Computed values

DFT-PBEsol predicts that Ta₅Nb₂ (space group #139) ((001) biaxial strain, ε = -3%) (remark: doubtful: the k-mesh, or the interpolation on it, may be too coarse) has a density of electronic states g(E) within roughly 0.2 eV on either side of the Fermi level of 1.337 states/eV per atom.

optB86b-vdW predicts that Pd₃Se₂ (space group #155) has a density of electronic states g(E) within roughly 0.2 eV on either side of the Fermi level of 0.386 states/eV per atom.